Simulation summary

formula & space group & case & method & shortest Ni–Si bond length, q = +1 [Å] & off-center distance of the Ni dopant, charge state +1 [Å] \\
\hline
ordered Ge$_{0.25}$Si$_{0.75}$ & #115 & nickel incorporated on the silicon sublattice, ordered alloy, Wyckoff position 1c coordinated by 4 Si atoms at 2.36 Å on average & HSE06 & 2.25 & 0.01 \\